We ran ωB97M-V//ωB97X-D3(BJ) on gaseous Si(SH)4 (name: tetrakis(sulfanyl)silane) and found that its proportion of S 3p character in the extra electron's orbital in the optimised anion structure is 45 %, its proportion of Si 3s character in the extra electron's orbital in the optimised anion structure is 25 %, its proportion of Si 3p character in the extra electron's orbital in the optimised anion structure is 24 %, its fraction of the relaxed anion's excess-electron orbital outside the occupied free-atom shells is 6 % and its RMS orbital radius of the additional electron in the relaxed negative ion is 2.4 Å.